Simulation summary

initially bare monoclinic HfO2(-111), then modified (O replaced by 2 F: 0.8 per nm²), recoil ejection of HfF from the surface, kick along the outward normal to the group HfF as a whole with ligands that it shared with its neighbours, which has 5 Hf-O, 1 Hf-F and 1 F-Hf bonds to the surface and whose Hf lies 1.23 Å below the highest atom, 1.31 nm² cell at 0 K, one trajectory after a recoil of 19.28 eV; r2SCAN molecular dynamics (remark: may be off, as the trajectory didn't conserve energy well); magnetic moment summed over the atomic spheres of the HfF at 146.69 fs: 0.00 μ_B; magnetic moment summed over the atomic spheres of the HfF at 186.24 fs: 0.00 μ_B; magnetic moment summed over the atomic spheres of the HfF at 226.66 fs: 0.00 μ_B; magnetic moment summed over the atomic spheres of the HfF at 275.3 fs: 0.00 μ_B; magnetic moment summed over the atomic spheres of the HfF at 327.47 fs: 0.00 μ_B